DFT results

compound; case; method; remark; infrared intensity (per cell, field normal to the surface) [km/mol]
Q³ α-cristobalite SiO2(101) surface (4.9 SiOH nm⁻²); "band of the twist of CH2 bonded to C and Mo (mixed with the rock of CH3 bonded to C; one mode per cell) at the reacting site after the step O-MoCl4* + AlEt3 → O-MoEtCl3* + AlEt2Cl (earlier: MoCl5 binds at O-H and loses Cl as HCl), supercell cross-section 1.6 nm²"; rev-vdW-DF2; "not checked against measurements; the product may have lower forms"; 0.0